the reaction of H2O2 with Si(OH)3(SiH2F) in water to give H2O and Si(OH)3(OSiH2F) (1 M undissociated species in pure water, implicit solvent only) was studied in DLPNO-CCSD(T)/CBS//B3LYP-D4 plus ωB97M-V/SMD solvation (remark: checked against only a few measurements), where its Gibbs energy of reaction at 25 °C equals -593.9 kJ/mol.
A Zn atom (bonded to 4 O; 2.42 Å from the defect) at interstitial H (charge +1; as a hydroxyl; nearest metals Ga at 2.3 Å, Zn at 2.4 Å, Zn at 2.5 Å, Zn at 2.5 Å and Ga at 2.9 Å) in amorphous InGaZnO4 with a low mass density of 5.53 g cm⁻³ was studied in HSE06 on r2SCAN geometries (remark: such values missed their lab check; a learned potential made the glass), where its quadrupole coupling C_Q of ⁶⁷Zn equals -36.3 MHz.
Vac_{Ga}-Ti_{Ga} in beta-gallium sesquioxide (charge +1, spin 1/2, on the Ga site with 4 O at a mean 1.84 Å and the Ga site with 4 O at a mean 1.84 Å, about C2 symmetry, nucleus: O with 4 Ga at 1.88 to 2.10 Å, 2.79 Å from the atom with the most spin, mean of 2 alike) was studied in PBEsol on HSE06 geometries (remark: the ground state is unsure; may be spin-contaminated), where its isotropic ¹⁷O hyperfine coupling a equals -0.89 MHz, its axial ¹⁷O hyperfine coupling b (A∥ = a + 2b) equals -6.92 MHz, its quadrupole coupling eQVzz/h of ¹⁷O equals -2.15 MHz and its net spin on the atom (in its Voronoi cell) equals 0.040 electrons.
the MoOCl4* + SiCl3* → MoOCl3* + SiCl4* step on the (110) surface of Mo5Si3 with Si termination was studied in harmonic transition-state theory on rev-vdW-DF2 (remark: this method missed its lab check on barriers; a bond is so stretched that an adsorbate may be little more than its pieces; the barrier may be too low, as DFT didn't follow the whole path; a much lower path may exist), where its log10 of the backward rate constant in s⁻¹ (300 °C, per site at unit coverages) equals 4.3.
Within ωB97X-D3(BJ), the product complex (PC) for the ligand exchange WH2F4(g) + SiH4(g) → WH3F3(g) + SiH3F(g) (singlet state) is found to have a Si-F distance (bond that the reaction forms) of 1.66 Å and a Si-F Mayer bond order (bond that the reaction forms) of 0.85.
A C atom (in a molecule with no bond to the surface; bonded to H and 2 N) of intact adsorbed imidazole on OH/H-terminated Si(100)-(2×1) (one of each per dimer, all OH on the same side of the dimer row) (at a coverage of 0.85/nm²) was studied in r2SCAN ΔSCF on r2SCAN+rVV10 geometries (remark: not checked against measurements; the surface is metastable, as it has a lower form), where its core-level C 1s binding-energy shift (relative to C bonded to H and 2 N in gaseous imidazole) equals -0.43 eV, its initial-state part of the C 1s shift (relative to C bonded to H and 2 N in gaseous imidazole) equals 1.02 eV and its final-state (screening) part of the C 1s shift (relative to C bonded to H and 2 N in gaseous imidazole) equals -1.45 eV.
the product complex of the gas-phase abstraction Rh(EtCp)(CO)2 + F → Rh(cyclo[C(CHCH3)CHCHCHCH])(CO)2 + HF (spin doublet) was studied in ωB97M-V//ωB97X-D3(BJ) (remark: not checked against measurements), where its enthalpy at 298 K relative to the separated reactants equals -217.9 kJ/mol.
the third intermediate in the aqueous cleavage of the Si-Si bond of SiF3-Si(SiH3)(GeH3)2 (a cluster model of SiGe) by OH⁻ (3 further explicit waters, etchant at 1 mol/L, associative path; at this point: with the bond broken and a new group on the center) was studied in B3LYP-D4/C-PCM, where its Si-Si distance (bond to the leaving group) equals 4.718 Å, its Si-O distance (new bond) equals 1.557 Å and its angle between the new bond and the bond to the leaving group equals 66 degrees.
the gas-phase ion-pair formation e⁻ + Si(OMe)3(Me-amd) → Si(OMe)2(Me-amd)⁺ + OCH3⁻ + e⁻ (Me-amd: N,N'-dimethylacetamidinato) was studied in B2GP-PLYP-D3(BJ)//ωB97X-D3(BJ) (remark: not checked against measurements), where its thermochemical threshold energy at 0 K equals 7.47 eV.
Within ωB97M-V/SMD//B3LYP-D4, the reaction in water in which HF and H3O⁺ jointly split the Ge–N bond of a GeF3-NH2 cluster mimicking an oxidized germanium nitride surface (associative mechanism, not the lowest pathway located, 3 additional explicit waters, preformed etchant complex at 1 mol/L) (remark: this method missed its lab check; rough, as a constrained structure stands in for a saddle) is found to have a Gibbs energy barrier at 25 °C (largest rise from the reactants or any minimum reached first) of 97.2 kJ/mol.
S_{O}-Mg_{Si} in low quartz (silicon(IV) oxide) (charge -1, spin 1/2, about C1 symmetry, nucleus: Si with 3 O at 1.61 Å and 1 S at 2.08 Å, 2.08 Å from the atom with the most spin) was studied in HSE (remark: the isotropic part lacks core polarization), where its principal ²⁹Si hyperfine value (smallest in size) equals 23.1 MHz, its principal ²⁹Si hyperfine value (middle in size) equals 26.8 MHz and its principal ²⁹Si hyperfine value (largest in size) equals 27.7 MHz.
Within HSE, a Mn_{i} center in MgZn7Se8 (F-43m, no. 216) (ordered alloy) (remark: a lower state may be missing; a further charge may be stable; this method missed its lab check) is found to have a highest stable charge of 2 e and a lowest stable charge of 0.00 e.
gaseous NH2OH (name: hydroxylamine) was studied in G0W0@ωB97X-D3(BJ)//ωB97X-D3(BJ), where its binding energy of occupied level 1 (counted from the highest, with levels of like energy grouped) equals 10.7 eV, its binding energy of occupied level 2 (counted from the highest, with levels of like energy grouped) equals 11.8 eV, its binding energy of occupied level 3 (counted from the highest, with levels of like energy grouped) equals 15.8 eV, its binding energy of occupied level 4 (counted from the highest, with levels of like energy grouped) equals 17.5 eV and its binding energy of occupied level 5 (counted from the highest, with levels of like energy grouped) equals 17.7 eV.
Within HISS, a regular Si-Si bond with added NH near the interface of SiO2 on Si0.5Ge0.5(001) strained to Si (Si0.5Ge0.5 side of interface 1, d = 1.6 Å) (remark: one site in one model; a lower structure may be missing; not checked against measurements) is found to have a binding energy (positive if bound) relative to a free NH radical (charge 0 before and after) of 4.76 eV, a binding energy (positive if bound) relative to a free NH radical (Fermi level at the VBM of Si0.5Ge0.5) of 4.76 eV, a binding energy (positive if bound) relative to a free NH radical (Fermi level at mid-gap of Si0.5Ge0.5) of 4.76 eV and a binding energy (positive if bound) relative to a free NH radical (Fermi level at the CBM of Si0.5Ge0.5) of 4.76 eV.
Within r2SCAN+rVV10, the reaction Hf* + 4 F* + 3 CH4(g) → Hf vacancy + HfF(CH3)3(g) + 3 HF(g) at a top Hf atom (originally bonded to 6 F) on HfF4(-111) surface (simulation cell with a 1.78 nm² cross-section parallel to the surface) (remark: this method missed its lab check on which materials etch) is found to have an overall reaction energy per atom removed of 10.20 eV.
Within RPBE//rev-vdW-DF2, the reaction Rh(C2H4)2* → Rh(C2H4)* + C2H4* on Al/Rh-terminated RhAl(110) precovered with 4.0 Al(CH3) per nm² (1.01 nm² cell) (remark: the layer rearranges into a lower form than its reference) is found to have a reverse activation barrier from the separately adsorbed products of 1.40 eV.